1. Co4SiGe3 in No. 146, zinc-for-cobalt substitution (Zn_Co) (next to 6 Co, 6 Ge and 1 Si), biaxially strained by +1% in the (0001) plane ({111} in cubic notation), 25% replaced by zinc: DFT-PBEsol calculated E_LUMO − E_HOMO 0.000 eV
2. InAlN2 in Pmn21, (010) surface, 11.8 Å film: DFT-PBE calculated band-gap energy 0.00 eV [observed: Al0.5In0.5N (alloy, wurtzite, P63mc): optical gap = 2.56 eV (film, sputtered on sapphire, degenerate n-type 10^20-10^21 cm-3, Burstein-Moss shifted)]